Simulation summary

At the r2SCAN+rVV10 level, NaReO4 (space group I41/a) (+3.6% biaxial strain in the (001) plane, other dimensions held) (remark: doubtful) shows a direction-averaged hole mass m$_h$ (harmonic mean) of 4.023 m_0.
At the PBEsol level, ScInN$_2$ (space group C2/m) (+3% isotropic strain within the (001) plane) shows a direction-averaged hole mass m$_h$ (harmonic mean) of 0.559 m_0 and a half-trace of the in-plane stress tensor (compression negative) of 8.607 GPa.
At the LDA level, SnZnO$_2$ (space group P4mm) (remark: doubtful) shows a direction-averaged hole mass m$_h$ (harmonic mean) of 1.645 m_0.
According to GLLB-SC, inverse spinel magnesium gallium oxide (space group Imma) (under uniaxial strain of -1.6% in the [010] direction) (remark: doubtful) has a direction-averaged hole mass m$_h$ (harmonic mean) of 1.046 m_0.
At the PBEsol level, Sr3Hf2ZrO9 (space group P4/mmm) (+1.5% biaxial strain in the (001) plane) (remark: doubtful) shows a direction-averaged hole mass m$_h$ (harmonic mean) of 1.257 m_0.
According to LDA, PbZrO$_2$Se (space group P4mm) (-1% isotropic strain within the (100) plane) has a direction-averaged hole mass m$_h$ (harmonic mean) of 0.481 m_0, an energy difference ΔE with respect to the unstrained lattice of 2.012 meV/atom and a half-trace of the in-plane stress tensor (compression negative) of -1.605 GPa.
According to PBEsol, Hg$_2$MgS$_2$Se (space group I-4m2) (remark: doubtful: the gap is so narrow that the bands may be inverted) has a direction-averaged hole mass m$_h$ (harmonic mean) of 0.101 m_0.
At the revPBE level, Al4AsSb3 (space group I-42m) shows a direction-averaged hole mass m$_h$ (harmonic mean) of 0.196 m_0.
At the optB88-vdW level, In$_2$GaAlO$_6$ (space group R3) shows a direction-averaged hole mass m$_h$ (harmonic mean) of 1.721 m_0.
At the PBEsol level, TiSiC2 (space group P3m1) (on the lattice of ZrSiC2) (remark: doubtful) shows a direction-averaged hole mass m$_h$ (harmonic mean) of 0.822 m_0.
According to PW91, LiGaO$_2$ (lithium gallium oxide) (space group P4/mmm) (under uniaxial strain of +1.6% in the [001] direction) has a direction-averaged hole mass m$_h$ (harmonic mean) of 1.167 m_0.
At the vdW-DF-cx level, In$_4$AlP$_5$ (space group R3m) (under uniaxial strain of +1% in the [0001] direction) shows a direction-averaged hole mass m$_h$ (harmonic mean) of 0.187 m_0.
According to rev-vdW-DF2, W2SSeTe2 (space group P3m1) has a direction-averaged hole mass m$_h$ (harmonic mean) of 0.984 m_0.
According to GFN1-xTB (tight binding), w-boron nitride (+2.4% axial strain along [1-100] at fixed cross-section) has a direction-averaged hole mass m$_h$ (harmonic mean) of 0.993 m_0, an energy difference ΔE with respect to the unstrained lattice of 9.209 meV/atom and a uniaxial stress (tension positive) of 20.38 GPa.
According to WC, Li$_2$TaSbO$_6$ (space group R3) has a direction-averaged hole mass m$_h$ (harmonic mean) of 2.142 m_0.
At the PBE level, defect chalcopyrite mercury gallium sulfide (+2% axial strain along [001] at fixed cross-section) shows a direction-averaged hole mass m$_h$ (harmonic mean) of 0.448 m_0, an energy difference ΔE with respect to the unstrained lattice of 1.368 meV/atom and a uniaxial stress (tension positive) of 1.075 GPa.
At the r2SCAN+rVV10 level, B$_4$N$_3$P (space group P-6m2) shows a direction-averaged hole mass m$_h$ (harmonic mean) of 0.069 m_0.
According to LDA, In$_3$Al$_3$PAs$_5$ (space group Cm) has a direction-averaged hole mass m$_h$ (harmonic mean) of 0.116 m_0.
At the PBE level, BeCd$_2$ZnSe$_4$ (space group Pm) (under biaxial strain of +1.5% in the (100) plane, other dimensions fixed) shows a direction-averaged hole mass m$_h$ (harmonic mean) of 0.272 m_0, an energy difference ΔE with respect to the unstrained lattice of 3.493 meV/atom and a half-trace of the in-plane stress tensor (compression negative) of 1.579 GPa.
At the r2SCAN+rVV10 level, KLaHfTiO$_6$ (space group F-43m) (at 12 GPa) (remark: doubtful) shows a direction-averaged hole mass m$_h$ (harmonic mean) of 1.257 m_0.
According to BLYP, cubic SbNa$_3$ has a direction-averaged hole mass m$_h$ (harmonic mean) of 0.119 m_0.
According to PBEsol, Ca5OTe4 (space group I4/mmm) has a direction-averaged hole mass m$_h$ (harmonic mean) of 0.323 m_0.
According to LDA, Mg$_3$Zn$_2$Cd$_3$Se$_8$ (space group Pm) has a direction-averaged hole mass m$_h$ (harmonic mean) of 0.296 m_0.
According to AM05, YSc$_2$Ga$_2$N$_5$ (space group Imm2) (using the YSc$_2$In$_2$N$_5$ cell parameters) has a direction-averaged hole mass m$_h$ (harmonic mean) of 0.486 m_0.
At the PBE level, YAl$_4$N$_5$ (space group R-3m) shows a direction-averaged hole mass m$_h$ (harmonic mean) of 0.454 m_0.
According to PBEsol, PbSrTi$_2$O$_6$ (space group Amm2) (remark: doubtful) has a direction-averaged hole mass m$_h$ (harmonic mean) of 1.391 m_0.
At the rev-vdW-DF2 level, AlBN2 (space group Pmm2) shows a direction-averaged hole mass m$_h$ (harmonic mean) of 1.625 m_0.
At the r2SCAN+rVV10 level, a 2D sheet of ScTeCl (+2% uniaxial strain along the shortest lattice vector, other dimensions fixed) shows a direction-averaged hole mass m$_h$ (harmonic mean) of 1.682 m_0.
According to PBE, LuGaYN$_3$ (space group Imm2) (at 12 GPa) (remark: doubtful) has a direction-averaged hole mass m$_h$ (harmonic mean) of 0.477 m_0.
According to vdW-DF-cx, W$_3$MoTe$_8$ (space group P-6m2) (+3% isotropic strain within the (0001) plane) has a direction-averaged hole mass m$_h$ (harmonic mean) of 1.059 m_0.
At the PBEsol level, In$_2$GaAl$_3$N$_6$ (space group Cm) (under uniaxial strain of -0.8% in the [010] direction) (remark: doubtful) shows a direction-averaged hole mass m$_h$ (harmonic mean) of 0.566 m_0.
At the GLLB-SC level, In$_3$GaP$_4$ (space group Amm2) shows a direction-averaged hole mass m$_h$ (harmonic mean) of 0.218 m_0.